Relaxed structures from a DFT study of an O vacancy holding one H in amorphous SnO2

They can include metastable forms and reference structures, such as a clean host or a free molecule. Learned potentials proposed many of the starting structures, and made any amorphous part.

A periodic cell (HO103Sn52, charge +1), relaxed in r2SCAN:
156
Lattice="12.7492 0 0 0 12.7492 0 0 0 12.7492" pbc="T T T"
O 9.734 5.958 0.158
O 1.846 7.787 0.344
O 6.899 0.958 0.429
Sn 1.08 1.326 0.429
Sn 10.253 2.065 0.516
Sn 3.986 3.864 0.492
O 5.79 7.622 0.469
Sn 8.757 7.727 0.546
O 5.934 4.54 0.625
O 8.594 3.295 0.745
Sn 12.166 10.09 0.736
O 0.028 5.957 0.768
O 2.932 2.255 0.908
O 1.521 10.319 0.851
H 4.361 12.725 0.87
O 11.887 0.905 1.165
O 0.548 3.152 1.341
O 6.303 11.444 1.372
Sn 1.9 6.058 1.553
O 7.799 9.248 1.577
O 3.781 9.399 1.555
Sn 5.796 9.405 1.698
O 3.818 5.447 1.793
O 7.789 6.311 1.765
O 10.148 8.236 1.846
O 10.667 10.93 1.833
O 1.807 0.213 1.938
O 9.44 0.794 1.881
O 10.728 3.483 2.035
Sn 9.191 4.849 2.006
Sn 5.789 6.089 1.963
Sn 7.603 0.06 2.101
Sn 3.823 0.997 2.206
O 5.233 2.428 2.356
O 12.726 9.143 2.531
Sn 2.027 9.188 2.514
Sn 11.042 12.656 2.783
Sn 9.314 9.638 2.962
Sn 12.4 3.504 3.086
O 2.167 7.279 3.095
O 5.618 7.759 3.094
O 0.793 5.117 3.218
O 8.286 3.53 3.325
O 8.563 11.538 3.418
O 3.609 12.099 3.53
O 5.994 10.231 3.569
O 5.668 4.998 3.748
O 9.799 5.664 3.742
O 12.614 11.699 3.748
O 7.115 0.962 3.833
Sn 1.471 0.157 3.897
O 12.667 1.592 3.935
O 2.803 1.757 3.938
Sn 6.422 3.04 3.863
O 1.906 9.872 4.415
O 10.28 0.537 4.548
O 8.283 8.771 4.521
Sn 12.52 9.706 4.486
O 10.535 9.867 4.576
O 11.404 3.638 4.81
Sn 6.306 8.593 4.839
Sn 4.902 11.377 4.809
O 2.858 4.663 4.927
Sn 1.457 6.116 4.859
Sn 9.343 4.278 5.072
O 0.15 7.722 5.058
Sn 8.4 12.705 5.227
O 5.171 2.49 5.413
Sn 4.529 5.565 5.39
O 7.332 3.951 5.59
O 3.061 7.127 5.621
O 4.61 9.573 5.575
Sn 11.489 1.771 5.709
O 6.695 11.553 5.754
O 1.685 0.289 5.872
Sn 3.372 1.643 5.87
O 5.762 7.019 5.982
O 9.548 2.424 6.097
Sn 9.154 9.502 6.301
O 4.44 12.68 6.309
Sn 2.899 8.954 6.407
O 12.611 9.96 6.484
O 7.427 1.164 6.635
O 0.397 5.717 6.623
O 10.367 7.885 6.554
O 9.257 11.454 6.598
O 7.122 9.061 6.738
O 11.939 0.132 6.94
Sn 6.369 2.999 7.045
O 9.828 4.995 6.984
Sn 12.448 7.776 7.028
O 4.943 4.567 7.128
O 2.641 2.759 7.247
O 2.64 10.714 7.168
Sn 0.955 11.672 7.323
O 11.773 2.837 7.441
Sn 6.181 12.58 7.451
O 1.532 8.171 7.735
O 7.509 6.373 7.905
Sn 9.708 3.053 8.014
Sn 6.101 7.836 7.996
Sn 9.54 6.795 8.092
O 4.136 8.299 8.061
O 5.362 1.561 8.185
Sn 12.357 4.671 8.182
O 7.779 3.545 8.402
O 11.596 6.622 8.496
O 9.134 8.927 8.507
Sn 3.433 4.054 8.563
Sn 11.068 12.505 8.748
O 9.571 1.164 8.766
O 1.75 0.052 8.868
O 12.492 11.02 8.918
O 7.252 11.891 8.93
O 2.845 5.795 9.043
O 1.06 3.744 9.126
O 10.705 4.071 9.412
Sn 2.699 7.69 9.396
O 5.354 3.89 9.54
O 6.372 9.245 9.542
Sn 7.064 5.108 9.558
Sn 1.239 1.8 9.788
O 9.712 11.486 9.846
O 3.156 2.525 9.919
O 9.028 6.21 9.938
O 5.891 6.699 9.92
Sn 8.189 10.077 9.884
O 12.236 0.74 10.029
Sn 5.015 1.838 10.183
Sn 8.44 0.34 10.332
O 0.987 7.828 10.294
O 7.024 1.738 10.601
Sn 0.81 11.654 10.606
O 2.249 10.279 10.719
O 4.799 12.704 10.777
O 12.085 5.623 11.047
Sn 10.029 4.965 11.15
O 3.836 8.071 11.066
O 7.955 4.293 11.159
Sn 5.873 8.233 11.277
O 7.656 11.455 11.412
O 1.798 0.357 11.582
O 0.775 2.591 11.591
O 7.968 8.514 11.553
O 9.469 1.242 11.699
Sn 0.121 7.295 11.921
O 5.048 2.674 12.016
O 12.212 11.408 12.039
O 11.04 3.536 12.147
O 5.153 10.042 12.237
Sn 5.883 12.018 12.229
O 11.528 8.625 12.318
Sn 2.981 9.458 12.339
Sn 7.036 2.905 12.376
Sn 0.197 4.27 12.364
O 2.26 4.846 12.606

A periodic cell (HO103Sn52, charge +1), relaxed in HSE06:
156
Lattice="12.7492 0 0 0 12.7492 0 0 0 12.7492" pbc="T T T"
O 9.7 5.941 0.154
O 1.87 7.763 0.33
O 6.884 0.958 0.422
Sn 1.081 1.339 0.451
Sn 10.253 2.059 0.511
Sn 3.984 3.855 0.519
O 5.763 7.615 0.478
Sn 8.711 7.704 0.552
O 8.592 3.277 0.728
O 5.924 4.521 0.661
Sn 12.186 10.095 0.736
O 0.046 5.958 0.773
O 2.939 2.249 0.926
O 1.529 10.289 0.856
H 4.39 12.701 0.987
O 11.885 0.922 1.196
O 6.34 11.425 1.344
O 0.535 3.153 1.359
Sn 1.907 6.052 1.558
O 7.773 9.214 1.606
O 3.776 9.393 1.552
Sn 5.784 9.394 1.702
O 3.819 5.446 1.798
O 7.768 6.285 1.753
O 10.123 8.245 1.8
O 10.68 10.92 1.83
O 9.436 0.782 1.863
O 1.791 0.238 1.968
O 10.725 3.496 2.014
Sn 9.172 4.833 1.994
Sn 5.777 6.087 1.975
Sn 7.601 0.064 2.08
Sn 3.808 1.002 2.244
O 5.211 2.431 2.384
Sn 2.024 9.189 2.521
O 12.729 9.17 2.54
Sn 11.018 12.64 2.773
Sn 9.315 9.625 2.946
Sn 12.38 3.519 3.091
O 2.147 7.281 3.082
O 5.621 7.752 3.102
O 0.79 5.114 3.231
O 8.26 3.531 3.31
O 8.566 11.529 3.383
O 5.933 10.224 3.568
O 3.579 12.125 3.588
O 9.757 5.655 3.722
O 7.129 0.959 3.802
O 5.654 4.997 3.759
O 12.596 11.727 3.765
Sn 1.442 0.19 3.919
Sn 6.411 3.04 3.862
O 12.682 1.641 3.989
O 2.797 1.763 3.964
O 1.897 9.867 4.405
O 10.267 0.545 4.532
O 8.263 8.791 4.508
Sn 12.525 9.717 4.492
O 10.539 9.828 4.554
O 11.352 3.639 4.784
Sn 6.292 8.601 4.837
Sn 4.86 11.361 4.829
O 2.864 4.698 4.928
Sn 1.459 6.128 4.856
Sn 9.323 4.282 5.058
O 0.151 7.726 5.065
Sn 8.383 12.682 5.182
O 5.193 2.444 5.415
Sn 4.531 5.578 5.392
O 7.33 3.938 5.573
O 3.055 7.148 5.608
O 4.602 9.568 5.6
Sn 11.458 1.784 5.702
O 6.663 11.568 5.723
O 1.694 0.272 5.884
Sn 3.386 1.617 5.874
O 5.752 7.029 5.982
O 9.541 2.446 6.101
Sn 9.147 9.486 6.273
O 4.435 12.666 6.342
Sn 2.899 8.945 6.436
O 12.62 9.96 6.486
O 9.22 11.427 6.528
O 7.446 1.153 6.601
O 0.402 5.714 6.615
O 10.37 7.9 6.576
O 7.119 9.055 6.725
O 11.929 0.162 6.956
Sn 6.386 2.99 7.03
O 9.791 5.012 6.963
Sn 12.457 7.768 7.023
O 4.96 4.545 7.098
O 2.687 2.76 7.227
O 2.613 10.699 7.176
Sn 0.949 11.68 7.338
O 11.756 2.875 7.407
Sn 6.199 12.592 7.419
O 1.536 8.147 7.745
O 7.511 6.393 7.917
Sn 9.711 3.09 8.001
Sn 6.111 7.844 7.996
Sn 9.544 6.791 8.085
O 4.143 8.277 8.068
O 5.414 1.559 8.194
Sn 12.38 4.664 8.175
O 7.781 3.56 8.383
Sn 3.477 4.028 8.542
O 11.601 6.607 8.468
O 9.114 8.938 8.494
O 9.589 1.212 8.782
Sn 11.097 12.57 8.778
O 1.733 0.058 8.89
O 12.492 11.066 8.934
O 7.242 11.906 8.909
O 2.881 5.761 9.005
O 1.06 3.715 9.111
O 10.713 4.094 9.396
Sn 2.723 7.637 9.392
O 5.372 3.885 9.517
O 6.384 9.236 9.543
Sn 7.071 5.113 9.552
Sn 1.262 1.805 9.826
Sn 8.172 10.127 9.808
O 9.704 11.523 9.787
O 3.184 2.506 9.888
O 9.039 6.191 9.919
O 5.909 6.701 9.922
O 12.252 0.782 10.053
Sn 5.041 1.84 10.184
Sn 8.461 0.362 10.327
O 1.032 7.763 10.302
O 7.043 1.741 10.619
Sn 0.82 11.665 10.622
O 2.232 10.286 10.763
O 4.814 12.731 10.826
O 3.853 8.085 11.045
Sn 10.035 4.968 11.148
O 12.079 5.624 11.082
O 7.948 4.295 11.152
Sn 5.886 8.227 11.283
O 7.671 11.453 11.364
O 1.781 0.381 11.595
O 0.804 2.615 11.618
O 7.944 8.48 11.58
O 9.517 1.163 11.721
Sn 0.15 7.287 11.928
O 5.047 2.721 11.992
O 11.035 3.526 12.135
O 12.238 11.422 12.057
O 5.159 10.035 12.238
Sn 5.921 11.991 12.215
O 11.598 8.637 12.314
Sn 2.986 9.434 12.342
Sn 7.019 2.921 12.382
Sn 0.182 4.269 12.391
O 2.26 4.827 12.643

A periodic cell (HO103Sn52, net moment 1 μB), relaxed in r2SCAN:
156
Lattice="12.7492 0 0 0 12.7492 0 0 0 12.7492" pbc="T T T"
O 9.725 5.984 0.11
O 1.822 7.771 0.154
Sn 1.086 1.357 0.418
O 5.861 7.623 0.431
O 6.768 1.023 0.459
Sn 10.237 2.091 0.516
Sn 8.771 7.765 0.511
Sn 4.039 3.897 0.591
O 5.991 4.586 0.653
O 0.021 6.023 0.741
O 3.018 2.205 0.794
O 8.59 3.331 0.76
Sn 12.243 10.076 0.789
O 1.589 10.337 0.908
O 11.867 0.931 1.167
O 0.584 3.153 1.367
O 6.144 11.532 1.365
Sn 1.915 6.214 1.527
O 3.795 9.276 1.529
O 7.806 9.353 1.476
Sn 5.799 9.405 1.642
O 9.402 0.749 1.794
O 3.846 5.57 1.783
O 7.833 6.378 1.778
O 10.663 10.896 1.814
O 1.809 0.274 1.912
O 10.114 8.233 1.88
O 10.735 3.497 2.044
Sn 9.21 4.896 2.005
Sn 5.832 6.118 1.974
Sn 7.534 0.107 2.104
Sn 3.902 1.021 2.182
O 5.125 2.665 2.366
O 0.088 9.243 2.595
Sn 2.179 9.504 2.749
Sn 11.001 12.627 2.74
Sn 9.253 9.666 2.942
Sn 12.419 3.532 3.099
O 2.138 7.444 3.066
O 5.65 7.782 3.072
O 0.735 5.209 3.159
O 8.237 3.643 3.33
O 8.512 11.577 3.384
H 5.127 0.105 3.539
O 5.963 10.221 3.494
O 3.009 11.376 3.494
O 7.233 1.123 3.805
O 5.676 5.062 3.782
O 9.841 5.673 3.752
O 12.555 11.675 3.776
Sn 1.456 0.053 3.877
Sn 6.386 3.102 3.908
O 2.942 1.466 3.983
O 0.004 1.625 3.972
O 10.28 0.543 4.499
O 8.219 8.813 4.505
Sn 12.414 9.627 4.537
O 10.454 9.903 4.567
Sn 4.802 11.455 4.593
O 11.391 3.629 4.806
O 2.802 4.723 4.788
Sn 1.413 6.194 4.798
Sn 6.243 8.667 4.836
O 1.726 9.608 4.751
O 12.677 7.615 5.035
Sn 9.321 4.271 5.054
Sn 8.375 0.012 5.224
Sn 4.455 5.627 5.34
O 5.142 2.442 5.454
O 4.545 9.662 5.51
O 7.303 3.913 5.642
O 3.035 7.146 5.61
O 6.662 11.587 5.641
Sn 11.505 1.749 5.673
O 1.648 0.214 5.882
Sn 3.37 1.528 5.951
O 5.718 7.07 5.961
O 9.541 2.385 6.059
Sn 9.107 9.524 6.289
O 4.356 12.543 6.305
Sn 2.882 8.988 6.419
O 10.282 7.873 6.521
O 0.423 5.696 6.63
O 12.443 9.886 6.56
O 9.21 11.48 6.59
O 7.388 1.16 6.67
O 7.075 9.107 6.745
O 11.906 0.1 6.931
O 4.815 4.61 7.049
O 9.826 4.972 6.962
Sn 12.41 7.762 7.035
Sn 6.272 3.007 7.118
O 2.564 2.766 7.171
Sn 0.919 11.646 7.339
O 11.758 2.803 7.42
O 2.565 10.634 7.41
Sn 6.148 12.508 7.377
O 1.529 8.077 7.679
O 7.483 6.361 7.863
Sn 9.695 3.033 7.971
Sn 6.077 7.825 7.965
Sn 12.319 4.655 8.13
Sn 9.502 6.792 8.052
O 4.119 8.277 8.051
O 5.266 1.45 8.165
O 7.794 3.527 8.386
Sn 3.329 4.073 8.493
O 11.545 6.608 8.472
O 9.114 8.937 8.492
O 9.554 1.16 8.746
Sn 11.057 12.513 8.748
O 1.692 0.081 8.865
O 7.187 11.87 8.931
O 12.463 11.028 8.957
O 1.051 3.759 9.073
O 5.402 3.805 9.292
O 2.941 5.772 9.262
O 10.7 4.04 9.386
Sn 2.665 7.688 9.38
Sn 7.077 5.093 9.526
O 6.354 9.23 9.522
Sn 1.199 1.817 9.8
O 9.688 11.504 9.839
O 3.125 2.545 9.861
O 9.015 6.184 9.897
O 5.903 6.669 9.91
Sn 8.169 10.078 9.861
O 12.181 0.773 10.046
Sn 4.963 1.845 10.165
O 0.901 7.862 10.182
Sn 8.419 0.36 10.289
O 6.952 1.69 10.583
Sn 0.803 11.658 10.619
O 2.229 10.284 10.759
O 4.655 0.027 10.938
O 12.086 5.611 11.021
O 3.835 8.103 11.028
O 7.968 4.27 11.123
Sn 10.043 4.955 11.121
Sn 5.867 8.218 11.246
O 7.674 11.478 11.408
O 1.762 0.406 11.541
O 7.985 8.535 11.503
O 0.771 2.645 11.592
O 9.315 1.373 11.696
Sn 0.087 7.316 11.841
O 5.071 2.899 11.892
O 12.256 11.414 12.099
O 11.055 3.555 12.162
O 5.181 10.036 12.225
Sn 5.906 12 12.176
Sn 7.054 2.916 12.35
Sn 0.219 4.312 12.415
O 11.531 8.649 12.356
Sn 2.955 9.427 12.364
O 2.268 4.85 12.699

A periodic cell (HO103Sn52, net moment 1 μB), relaxed in HSE06:
156
Lattice="12.7492 0 0 0 12.7492 0 0 0 12.7492" pbc="T T T"
O 9.692 5.973 0.105
O 1.862 7.737 0.155
O 6.8 1.018 0.436
Sn 1.078 1.363 0.445
O 5.831 7.624 0.436
Sn 10.238 2.08 0.506
Sn 8.715 7.745 0.513
Sn 4.024 3.88 0.614
O 8.592 3.312 0.727
O 5.965 4.579 0.66
O 2.996 2.206 0.838
O 0.043 6.019 0.752
Sn 12.256 10.088 0.795
O 1.587 10.301 0.914
O 11.864 0.941 1.196
O 6.17 11.532 1.35
O 0.558 3.152 1.38
Sn 1.922 6.199 1.54
O 3.788 9.298 1.534
O 7.779 9.328 1.497
Sn 5.785 9.403 1.647
O 9.407 0.751 1.797
O 3.842 5.553 1.793
O 7.804 6.347 1.756
O 10.083 8.243 1.829
O 10.676 10.896 1.823
O 1.787 0.282 1.941
O 10.731 3.509 2.02
Sn 9.194 4.879 1.983
Sn 5.811 6.119 1.978
Sn 7.542 0.111 2.078
Sn 3.877 1.02 2.209
O 5.112 2.653 2.361
O 0.087 9.278 2.613
Sn 10.99 12.623 2.745
Sn 2.169 9.499 2.754
Sn 9.253 9.652 2.926
Sn 12.398 3.538 3.102
O 2.123 7.44 3.059
O 5.652 7.779 3.073
O 0.755 5.183 3.188
O 8.222 3.631 3.296
O 8.507 11.564 3.352
O 5.907 10.216 3.495
O 2.973 11.378 3.526
H 5.104 0.096 3.559
O 9.799 5.662 3.724
O 7.223 1.106 3.773
O 5.66 5.055 3.781
O 12.534 11.695 3.804
Sn 1.432 0.063 3.901
Sn 6.381 3.099 3.874
O 2.925 1.466 3.998
O 0.001 1.652 4.013
O 10.258 0.545 4.496
O 8.194 8.831 4.488
O 10.456 9.848 4.545
Sn 12.416 9.621 4.552
Sn 4.767 11.45 4.609
O 1.724 9.583 4.748
O 11.347 3.624 4.778
O 2.823 4.733 4.828
Sn 1.429 6.187 4.812
Sn 6.223 8.672 4.833
Sn 9.31 4.272 5.031
O 12.691 7.606 5.045
Sn 8.349 12.716 5.174
O 5.159 2.424 5.423
Sn 4.474 5.619 5.364
O 4.534 9.663 5.526
O 7.312 3.909 5.591
O 3.043 7.148 5.607
O 6.625 11.592 5.631
Sn 11.47 1.759 5.673
O 1.653 0.22 5.898
Sn 3.377 1.536 5.945
O 5.714 7.074 5.962
O 9.534 2.417 6.064
Sn 9.096 9.498 6.264
O 4.359 12.567 6.325
Sn 2.869 8.983 6.421
O 10.277 7.878 6.54
O 9.177 11.444 6.515
O 7.406 1.146 6.617
O 0.427 5.685 6.628
O 12.448 9.869 6.565
O 7.07 9.096 6.728
O 9.773 4.988 6.939
O 11.899 0.13 6.955
Sn 6.322 2.98 7.05
Sn 12.42 7.752 7.032
O 4.886 4.569 7.053
O 2.633 2.783 7.175
O 11.739 2.843 7.39
O 2.538 10.632 7.389
Sn 0.919 11.671 7.364
Sn 6.158 12.53 7.357
O 1.533 8.07 7.685
O 7.479 6.382 7.881
Sn 9.691 3.077 7.961
Sn 9.502 6.781 8.046
Sn 6.083 7.842 7.969
O 4.126 8.272 8.048
Sn 12.355 4.645 8.137
O 5.342 1.494 8.17
O 7.77 3.544 8.363
O 11.55 6.589 8.443
Sn 3.413 4.046 8.508
O 9.088 8.945 8.482
O 9.566 1.209 8.758
Sn 11.083 12.58 8.785
O 1.686 0.087 8.896
O 7.186 11.896 8.903
O 12.466 11.077 8.974
O 1.051 3.722 9.08
O 2.928 5.754 9.166
O 5.382 3.847 9.39
O 10.702 4.07 9.37
Sn 2.69 7.656 9.366
Sn 7.064 5.101 9.523
O 6.36 9.238 9.522
Sn 1.228 1.822 9.843
Sn 8.154 10.12 9.803
O 9.677 11.536 9.783
O 3.158 2.518 9.851
O 9.023 6.171 9.883
O 5.915 6.69 9.91
O 12.206 0.811 10.07
Sn 5.005 1.86 10.173
O 0.953 7.817 10.201
Sn 8.435 0.381 10.289
O 6.993 1.722 10.605
Sn 0.812 11.671 10.64
O 2.221 10.301 10.803
O 4.717 0.04 10.924
O 3.847 8.123 11.007
O 7.953 4.282 11.117
Sn 10.044 4.962 11.118
O 12.084 5.617 11.058
Sn 5.874 8.228 11.25
O 7.673 11.477 11.361
O 7.96 8.518 11.521
O 1.754 0.421 11.568
O 0.791 2.658 11.625
O 9.43 1.259 11.695
O 5.053 2.859 11.932
Sn 0.126 7.307 11.855
O 12.275 11.428 12.117
O 11.046 3.553 12.151
O 5.186 10.037 12.232
Sn 5.928 11.987 12.171
Sn 7.022 2.95 12.365
Sn 0.202 4.308 12.438
O 11.61 8.659 12.36
Sn 2.956 9.407 12.369
O 2.264 4.831 12.731

A periodic cell (HO103Sn52, charge -1), relaxed in r2SCAN:
156
Lattice="12.7492 0 0 0 12.7492 0 0 0 12.7492" pbc="T T T"
O 9.738 5.992 0.111
O 1.842 7.753 0.141
Sn 1.052 1.358 0.416
O 5.849 7.635 0.435
O 6.834 1.022 0.457
Sn 10.229 2.086 0.507
Sn 8.79 7.769 0.515
O 5.97 4.604 0.637
O 8.592 3.332 0.732
Sn 4.027 3.831 0.714
O 2.918 2.2 0.831
O 0.013 6.038 0.752
Sn 12.255 10.091 0.791
O 1.599 10.305 0.896
O 11.845 0.935 1.149
O 6.301 11.464 1.344
O 0.53 3.16 1.364
Sn 1.918 6.211 1.528
O 3.806 9.256 1.541
O 7.82 9.3 1.515
Sn 5.811 9.403 1.659
O 9.419 0.76 1.82
O 3.845 5.569 1.815
O 7.829 6.372 1.758
O 10.677 10.907 1.828
O 1.68 0.18 1.861
Sn 3.945 0.803 1.927
O 10.14 8.235 1.884
Sn 9.206 4.895 1.992
Sn 5.826 6.13 1.968
Sn 7.566 0.1 2.109
O 10.712 3.494 2.054
O 5.093 2.639 2.297
O 0.099 9.266 2.602
Sn 2.191 9.503 2.755
Sn 11.028 12.643 2.753
Sn 9.268 9.657 2.957
Sn 12.401 3.54 3.101
O 2.13 7.44 3.069
O 5.659 7.777 3.086
O 0.751 5.197 3.175
O 8.216 3.65 3.292
O 8.525 11.564 3.405
O 5.963 10.215 3.508
O 3 11.341 3.492
H 5.192 0.126 3.683
O 9.827 5.672 3.745
Sn 1.475 0.056 3.832
O 7.258 1.131 3.796
Sn 6.356 3.089 3.83
O 5.668 5.059 3.772
O 12.551 11.684 3.824
O 2.999 1.391 3.888
O 12.736 1.629 3.957
O 10.275 0.543 4.511
O 8.222 8.811 4.522
Sn 12.423 9.635 4.546
O 10.461 9.884 4.58
Sn 4.807 11.479 4.599
O 11.38 3.636 4.81
O 2.816 4.714 4.827
Sn 1.428 6.194 4.806
Sn 6.241 8.677 4.849
O 1.728 9.585 4.761
Sn 9.306 4.266 5.039
O 12.678 7.609 5.033
Sn 8.371 12.738 5.225
O 5.146 2.457 5.399
Sn 4.478 5.612 5.359
O 4.549 9.68 5.525
O 7.305 3.923 5.589
O 3.053 7.144 5.613
Sn 11.498 1.751 5.673
O 6.669 11.575 5.681
O 1.639 0.233 5.851
Sn 3.364 1.545 5.859
O 5.722 7.071 5.973
O 9.533 2.396 6.061
Sn 9.108 9.523 6.306
O 4.347 12.573 6.341
Sn 2.884 8.993 6.418
O 10.28 7.87 6.534
O 7.389 1.16 6.648
O 0.421 5.692 6.626
O 12.436 9.882 6.566
O 9.234 11.478 6.597
O 7.075 9.104 6.756
O 11.902 0.114 6.939
Sn 6.311 2.984 7.041
O 9.801 4.975 6.958
Sn 12.41 7.76 7.032
O 2.614 2.76 7.147
O 4.878 4.584 7.075
Sn 0.916 11.671 7.326
O 11.746 2.813 7.417
O 2.55 10.642 7.402
Sn 6.129 12.531 7.389
O 1.528 8.083 7.674
O 7.478 6.362 7.874
Sn 9.681 3.044 7.972
Sn 6.077 7.835 7.981
Sn 12.331 4.651 8.136
Sn 9.498 6.786 8.058
O 4.12 8.295 8.055
O 5.323 1.52 8.178
O 7.76 3.535 8.376
Sn 3.357 4.053 8.496
O 11.547 6.599 8.468
O 9.103 8.946 8.502
O 9.535 1.17 8.745
Sn 11.044 12.524 8.757
O 1.691 0.078 8.86
O 12.457 11.038 8.949
O 7.204 11.896 8.914
O 1.061 3.739 9.059
O 2.906 5.782 9.159
O 5.349 3.873 9.434
O 10.692 4.047 9.385
Sn 2.664 7.693 9.374
Sn 7.046 5.094 9.532
O 6.345 9.255 9.528
Sn 1.205 1.809 9.813
O 3.128 2.53 9.856
O 9.017 6.198 9.905
O 5.907 6.702 9.909
Sn 8.155 10.107 9.863
O 9.679 11.513 9.851
O 12.18 0.781 10.037
Sn 4.984 1.883 10.183
O 0.898 7.848 10.177
Sn 8.4 0.372 10.31
O 6.98 1.752 10.611
Sn 0.811 11.654 10.606
O 4.718 0.02 10.846
O 2.227 10.271 10.755
O 12.088 5.616 11.025
O 3.838 8.098 11.021
O 7.949 4.298 11.135
Sn 10.036 4.96 11.121
Sn 5.867 8.244 11.254
O 7.62 11.496 11.397
O 1.754 0.418 11.524
O 7.982 8.552 11.517
O 0.74 2.651 11.588
O 9.43 1.297 11.669
Sn 0.094 7.32 11.848
O 5.027 2.808 11.989
O 12.268 11.417 12.092
O 11.041 3.574 12.174
O 5.149 10.053 12.234
Sn 5.858 12.044 12.226
Sn 7.007 2.959 12.384
Sn 0.214 4.32 12.427
O 11.543 8.661 12.357
Sn 2.972 9.425 12.365
O 2.262 4.833 12.742

A periodic cell (HO103Sn52, charge -1), relaxed in HSE06:
156
Lattice="12.7492 0 0 0 12.7492 0 0 0 12.7492" pbc="T T T"
O 2.26 4.814 0.025
O 9.7 5.978 0.109
O 1.887 7.723 0.138
O 6.833 1.016 0.44
Sn 1.051 1.372 0.44
O 5.821 7.633 0.441
Sn 10.227 2.085 0.506
Sn 8.734 7.745 0.52
O 8.587 3.318 0.716
Sn 4.026 3.82 0.73
O 5.957 4.595 0.651
O 0.038 6.041 0.761
Sn 12.273 10.108 0.793
O 2.915 2.2 0.861
O 1.601 10.27 0.897
O 11.836 0.954 1.181
O 6.322 11.457 1.325
O 0.511 3.161 1.379
Sn 1.929 6.199 1.537
O 3.801 9.278 1.544
O 7.792 9.274 1.538
O 7.804 6.346 1.747
Sn 5.798 9.397 1.665
O 9.414 0.758 1.813
O 3.845 5.556 1.822
O 10.111 8.247 1.832
O 10.69 10.905 1.828
O 1.652 0.189 1.882
Sn 3.942 0.801 1.947
O 10.711 3.515 2.033
Sn 9.183 4.877 1.985
Sn 5.809 6.126 1.975
Sn 7.564 0.103 2.086
O 5.085 2.643 2.306
O 0.102 9.307 2.618
Sn 2.183 9.504 2.759
Sn 11.008 12.635 2.752
Sn 9.268 9.645 2.939
Sn 12.384 3.546 3.109
O 2.114 7.441 3.058
O 5.658 7.772 3.088
O 0.755 5.181 3.197
O 8.199 3.631 3.279
O 8.525 11.555 3.372
O 5.915 10.209 3.507
O 2.963 11.334 3.518
H 5.169 0.127 3.74
O 9.774 5.664 3.731
Sn 1.455 0.066 3.848
O 7.239 1.108 3.77
Sn 6.347 3.086 3.822
O 5.656 5.056 3.778
O 12.527 11.709 3.845
O 2.988 1.382 3.907
O 12.746 1.666 4.007
O 10.254 0.553 4.501
O 8.2 8.83 4.505
Sn 12.426 9.637 4.559
O 10.463 9.834 4.556
Sn 4.774 11.468 4.612
O 11.33 3.632 4.782
O 2.827 4.735 4.843
Sn 1.436 6.197 4.81
Sn 6.225 8.68 4.845
O 1.724 9.561 4.762
Sn 9.29 4.265 5.029
O 12.686 7.606 5.04
Sn 8.346 12.702 5.183
O 5.162 2.433 5.393
Sn 4.484 5.616 5.369
O 4.537 9.678 5.538
O 7.305 3.914 5.566
O 3.054 7.153 5.605
Sn 11.467 1.762 5.67
O 6.642 11.574 5.672
O 1.648 0.218 5.863
Sn 3.376 1.531 5.858
O 5.717 7.075 5.971
O 9.527 2.42 6.072
Sn 9.097 9.502 6.279
Sn 2.871 8.99 6.421
O 4.349 12.574 6.367
O 9.208 11.446 6.524
O 7.402 1.147 6.61
O 0.425 5.685 6.62
O 10.274 7.878 6.552
O 12.441 9.867 6.573
O 7.073 9.09 6.741
O 9.763 4.989 6.941
O 11.896 0.143 6.959
Sn 6.336 2.971 7.015
Sn 12.42 7.754 7.027
O 2.665 2.759 7.138
O 4.909 4.56 7.061
Sn 0.919 11.694 7.35
O 11.733 2.85 7.387
O 2.522 10.632 7.399
Sn 6.14 12.545 7.368
O 1.535 8.067 7.679
O 7.478 6.381 7.889
Sn 9.684 3.081 7.966
Sn 6.084 7.844 7.981
O 4.128 8.282 8.05
Sn 12.358 4.645 8.132
Sn 9.501 6.777 8.051
O 5.376 1.531 8.186
O 7.757 3.552 8.357
O 11.554 6.586 8.439
Sn 3.409 4.027 8.486
O 9.083 8.959 8.492
O 9.551 1.215 8.762
Sn 11.073 12.586 8.789
O 1.683 0.089 8.89
O 7.202 11.911 8.891
O 12.463 11.088 8.968
O 1.064 3.714 9.052
O 2.925 5.754 9.101
O 5.355 3.88 9.45
O 10.702 4.075 9.371
Sn 2.693 7.65 9.359
Sn 7.047 5.099 9.527
O 6.356 9.251 9.528
Sn 1.227 1.821 9.85
O 3.156 2.513 9.837
Sn 8.14 10.149 9.8
O 9.673 11.547 9.8
O 9.029 6.184 9.89
O 5.921 6.708 9.91
O 12.197 0.831 10.054
Sn 5.01 1.887 10.188
O 0.955 7.799 10.192
Sn 8.418 0.391 10.307
O 7.002 1.76 10.621
Sn 0.826 11.669 10.627
O 2.222 10.292 10.798
O 4.749 0.039 10.873
O 3.853 8.118 10.996
O 7.943 4.301 11.126
Sn 10.043 4.969 11.121
O 12.085 5.625 11.065
Sn 5.878 8.243 11.257
O 7.631 11.494 11.354
O 1.742 0.441 11.544
O 7.958 8.526 11.539
O 0.762 2.671 11.616
O 9.47 1.234 11.688
Sn 0.137 7.315 11.86
O 5.027 2.814 11.99
O 12.289 11.438 12.107
O 11.035 3.568 12.162
O 5.155 10.05 12.235
Sn 5.889 12.021 12.214
Sn 6.995 2.972 12.384
O 11.628 8.677 12.357
Sn 2.979 9.407 12.367
Sn 0.201 4.321 12.453
